| crystal | space group | case | theory | remark | result |
|---|---|---|---|---|---|
| 3-atom palladium nucleus on the clean TiC(100) surface | - | lowest-energy 3D or upright configuration | r2SCAN+rVV10 | - | d_min(Pd-Pd) in the cluster 2.56 Å; shortest adsorbate–C(surface) distance 1.97 Å; cluster net charge from Bader analysis -0.55 e; sum of the Hirshfeld spin moments of the cluster atoms 0.7 Bohr magnetons; binding energy of the cluster to the surface, relative to the free cluster in the same frozen geometry (positive if bound) 5.63 eV |
| Cd-doped CaTiO₃ perovskite (1 Cd replacing Ca per 8 f.u.) | - | relaxed to zero stress, space group Pm, pseudocubic lattice a ≤ b ≤ c | LDA | not checked against measurements; the perovskite cell's tilts and polarity may come from its cation order | mean interoctahedral B–X–B bond angle 152.2 deg; max(abs(α − 90°), abs(β − 90°), abs(γ − 90°)) 1.2 deg |
| zincblende Si₀.₅Ge₀.₅ | F4̄3m, #216 | fluorine-phosphorus pair (Fᵢ–P(Si)), an ordered alloy, charge 0, Cs symmetry, local vibrational mode: the 3rd highest of 7, in a phonon gap | HSE06 at r2SCAN's lattice | its lab check passed, but had no case like this | harmonic mode frequency ω (64-site supercell, Brillouin zone sampled at one point) 337 cm⁻¹ |
| (0001) face of 4H-SiC with each surface silicon capped by a single OH group | - | band of the rock of CH3 bonded to Si (mixed with the antisymmetric Si-C stretch of CH3 bonded to Si; Si-C stretch of CH3 bonded to Si; the 3rd highest in wavenumber of 3 such; 2 modes per cell) at the reacting site after the step O-H* + SiMe3(NMe2) → O-SiMe3* + HNMe2, cell covering 1.0 square nanometres | rev-vdW-DF2 | not checked against measurements; an idealized termination; the product may have lower forms | surface-normal component of the infrared intensity per cell 0.0 km/mol |
| decomposition of surface-bound CCCHO to surface-bound CHCC and oxygen adatom on Rh(100) | - | - | harmonic transition-state theory on r2SCAN+rVV10//rev-vdW-DF2 | the same calculation in rev-vdW-DF2 missed its lab check on barriers | log10 of the rate constant of the forward reaction in s⁻¹ at 200 °C -0.9; log10 of the rate constant of the forward reaction in s⁻¹ at 300 °C 1.6; log10 of the rate constant of the forward reaction in s⁻¹ at 400 °C 3.3; log10(k_rev/s⁻¹) at 300 °C, per site at unit coverages 4.0 |
| Zr(NMe2)4 adsorbed on bare bixbyite In2O3(111) | - | associative (non-dissociative) adsorption at 0.56 nm⁻² | r2SCAN+rVV10 | - | total Bader charge summed over the adsorbate atoms, net of nuclear charge 0.20 e; vacuum level shift ΔE_vac due to adsorption -0.72 eV |
| α-cristobalite SiO2(101) with 4.9 single silanols per nm² | - | band of the O-H stretch of weakly hydrogen-bonded OH bonded to Hf and Si (one mode per cell) at the reacting site after the step Ta-O-H* + HfCl4 → Ta-O-HfCl3* + HCl (earlier: TaCl5 binds at O-H and loses Cl as HCl, then H2O replaces the grafted group's Cl with OH, releasing HCl (four times)), 1.6 nm² cell | PBEsol | the product may have lower forms | d_avg of the bonds involved in the stretching mode 0.995 Å |
| ordered In₀.₅Ga₀.₅As | - | primary knock-on gallium atom, CuAu-ordered zinc blende, PKA bonded to 4 As, 144-atom supercell, 0 K, recoil ≈3° off [001], 55° from the nearest bond direction, impact parameter 1.9 Å to the As atom 4.6 Å ahead, single trajectory at E_PKA = 14.3 eV | HSE06 on r2SCAN geometries | not checked against measurements | highest potential energy of any trajectory frame, referenced to the ideal crystal 11.38 eV |
| m-hafnium oxide | - | sulfur-carbon pair (S(O)–C(O)), charge -1, spin 1/2, on the O site with 4 Hf at a mean 2.20 Å and the O site with 3 Hf at a mean 2.08 Å, about C1 symmetry, nucleus: Hf with 5 O at 2.04 to 2.35 Å, 1 C at 2.17 Å and 1 S at 2.54 Å, 2.17 Å from the atom with the most spin | PBEsol on HSE06 geometries | this charge is never the stable one | local spin population from Voronoi analysis 0.022 electrons |
| perovskite SrTiO₃/SrHfO₃ (001) superlattice | - | 3 then 1 cation planes, unstressed, s.g. Pc, a ≤ b in pseudocubic axes | r2SCAN+rVV10 | not checked against measurements; its symmetry isn't settled | unit-cell dimension a 3.944 Å; b-axis lattice constant 3.944 Å; length of lattice vector c 3.947 Å; formula-unit volume 61.41 Å3; mean interoctahedral B–X–B bond angle 168.6 deg; max(abs(α − 90°), abs(β − 90°), abs(γ − 90°)) 0.1 deg |
| SiH₃N(CH₃)₂ adsorbed on the Si-terminated C54-TiSi₂(111) surface precovered with 8.8 Si atoms/nm² | - | 1.36 nm² of surface per periodic cell | rev-vdW-DF2 | - | q_Bader(ads) -0.02 e; ΔWF on adsorption -1.12 eV; highest-frequency harmonic mode of the adsorbate 3019 cm⁻¹ |
| diffusion of the pair of substitutional S and a vacancy on Si sites along the coincidence interface of Si-terminated NiSi2(111) with Si-terminated 3C-SiC(111) | - | periodic interface cell with 9:13 surface cells, 13.9° between the lattices, SiC strain 2.9% × 2.9% | PBEsol | the same calculation in r2SCAN missed its lab check; an idealized interface | segregation energy relative to the same defect in bulk NiSi₂ (negative = favourable) -0.68 eV |
| the reaction SiCl4* → SiCl3* + Cl* on Si/Ti-terminated Ti5Si3(0001) | - | - | r2SCAN+rVV10//rev-vdW-DF2 | the same calculation in rev-vdW-DF2 missed its lab check; run without spin, with rev-vdW-DF2's change with spin added; the program warned about an electronic state; the barrier may be too low, as DFT didn't follow the whole path | Ea from the adsorbed reactant 0.03 eV; ETS − E(gas-phase reactant) -2.28 eV |
| regular Al-Sn bond near the interface of amorphous Al₂O₃ on SnO(001) | - | 0.7 Å into the SnO from interface 1, total charge 0, reaction: Al-Sn + HCl → Al-Cl + H-Sn | HISS | one path at one site in one model; not checked against measurements | initial-state energy, EIS, with the lone neutral site and HCl in the gas phase as the energy zero 0.35 eV; transition-state energy relative to the isolated neutral site and gas-phase HCl 1.61 eV; ΔEFS vs. neutral site + HCl(g) 0.76 eV |
| (001) silicon with Hf₀.₅Zr₀.₅O₂ over an interlayer of SiO₂ | - | Si atom (bonded to 4 O at 1.60 to 1.70 Å; 2.3 Å from the defect's centre; 2.4 Å into the amorphous SiO2 from the Si/SiO2 interface at the channel's lower face) at interstitial H (charge +1; 2.8 Å into the amorphous SiO2 from the SiO2/Hf0.5Zr0.5O2 interface nearest the channel's lower face) in a stack | HSE06 | one small model of the interface | q_IAO(Si) in the ground state 1.80 e |
| clean Ge(111)-2x2, adatom model | - | reaction AlCl3(g) → AlCl2* + Cl* (dissociative adsorption; AlCl2 goes to the Ge rest atom and Cl to the Ge adatom) at an adatom and the nearest rest atom (bare Ge and bare Ge), cell cross-section 1.66 nm² parallel to the surface | rev-vdW-DF2//r2SCAN+rVV10 | r2SCAN+rVV10 missed its lab check on barriers; the saddle may be that of another motion | transition-state energy relative to the adsorbed state 0.87 eV; ETS − E(separated reactants) -0.56 eV; reverse reaction barrier 0.00 eV |
| reaction SiH₄* + Br* → SiH₃* + HBr* on Si-terminated tetragonal WSi₂(112) precovered with 6.4 Br per nm² | - | 1.24 nm² of surface per periodic cell | optB88-vdW//rev-vdW-DF2 | the same calculation in rev-vdW-DF2 missed its lab check on clean surfaces' barriers; the surface itself rearranges; the layer rearranges into a higher form than its reference, and a lower one may exist; the layer has a lower arrangement that the search missed; the barrier may be too high, as the path starts above the reactants' lowest state | activation energy relative to the separately adsorbed reactants 2.36 eV |
| an O vacancy with added F near the interface of amorphous La2O3 on amorphous SiO2 | - | 0.5 Å into the amorphous La2O3 from interface 1 | HISS | one site in one model; not checked against measurements | passivation reaction energy referenced to F₂ molecules, with the Fermi level at mid-gap of amorphous La₂O₃ (negative = exothermic) -6.27 eV; reaction energy of passivation by HF with release of 1/2 H₂, Fermi level at midgap of amorphous La₂O₃ (negative = exothermic) -3.23 eV |
| regular Ge–Si bond in the interfacial region of SiO₂ on Ge(001) | - | z = 0.2 Å into a-SiO₂ (z = 0 at interface 2), bonding neighbors: 2 Ge, 1 O, 1 Si | HSE06 | one site in one model; the defect moves or rebonds away from this site; this method missed its lab check | Fermi contact coupling of 73Ge at the atom carrying the most spin, charge state +1 -117.7 MHz |
| amorphous In-Zn-O with In:Zn = 1:3 | - | O atom (bonded to 1 In and 3 Zn; 3.19 Å from the defect) at an O vacancy (charge 0; the missing O was bonded to 2 In and 2 Zn; nearest metals Zn at 1.8 Å, In at 2.2 Å, In at 2.2 Å, Zn at 2.4 Å and Zn at 3.1 Å) | r2SCAN | not checked against measurements; a learned potential made the glass; it may ionize in a larger cell; with the core hole its sign may differ | initial-state contribution to the O 1s binding energy shift from the average over O atoms in the defect-free film 0.23 eV; ΔEB(O 1s, initial state) with respect to the same site in the defect-free cell 0.06 eV |
| β-Si₃N₄(0001) terminated with 6.0 NH₂ and 6.0 NH groups per nm² | - | reaction N-SiH(NH2)2* + NH3 → N-Si(NH2)3* + H2 (co-reactant's ligand exchange; following N-H* + SiH2Cl2 → N-SiH2Cl* + HCl and then N-SiH2Cl* + NH3 → N-SiH2(NH2)* + HCl and then N-SiH2(NH2)* + NH3 → N-SiH(NH2)2* + H2; the grafted Si is bonded to one NH of the surface), calculated in a cell of 1.50 square nanometers | transition-state theory on HSE06-D3(BJ)//r2SCAN+rVV10 | r2SCAN+rVV10 missed its lab check on barriers; a higher saddle may lie on the way | log10 of the barrier-crossing rate in s⁻¹ per vacant site from the gas phase at 100 °C and 1 Torr -15.4; log10 of the barrier-crossing rate in s⁻¹ per vacant site from the gas phase at 200 °C and 1 Torr -11.8; log10 of the barrier-crossing rate in s⁻¹ per vacant site from the gas phase at 300 °C and 1 Torr -9.4; log10 of the barrier-crossing rate in s⁻¹ per vacant site from the gas phase at 400 °C and 1 Torr -7.7; log10(k/s⁻¹) from the adsorbed state at 100 °C -10.2; log10(k/s⁻¹) from the adsorbed state at 200 °C -5.8 |
| adsorbed Si₂H₆ on CoSi(100) (mixed Co/Si termination, CH₂CHCH₂ precoverage 3.4 nm⁻²) | - | 1.17 nm² of surface per periodic cell | r2SCAN+rVV10//rev-vdW-DF2 | the same calculation in rev-vdW-DF2 missed its lab check on clean surfaces; the layer rearranges into a higher form than its reference, and a lower one may exist; an adsorbed state may be short-lived; it may split as it lands; the slab's lower magnetic state isn't used | adsorption energy E_ads (negative = bound) -2.11 eV; weakening of adsorption relative to the clean surface (positive if weaker) 0.56 eV |
| near-interface O vacancy with added NH, for a-HfO₂ on a-In₂O₃ | - | 0.6 Å into the a-In₂O₃ from interface 1 | HISS | one site in one model; a lower state of another sort isn't counted; a lower structure may be missing; the passivant doesn't stay bonded at the defect; the defect moves or rebonds away from this site; includes a wider rearrangement of the stack; not checked against measurements | energy gained on binding a free NH radical with the Fermi energy at midgap in amorphous In₂O₃ 4.57 eV |
| V_Si + 3 H near the Si₃N₄/Si(001) interface | - | 3.8 Å on the silicon side of interface no. 1 | r2SCAN | one site in one model; the same calculation in HSE06 missed its lab check | Fermi energy relative to the Si VBM at which charge states +1 and 0 are equally stable 0.09 eV; Fermi energy relative to the Si VBM at which charge states 0 and -1 are equally stable 0.65 eV |